First-principles data

Task: estimate the r²SCAN+U result for ZnVSi2O6 [C2/c].
Answer: elastic constant (C46) -3.1 GPa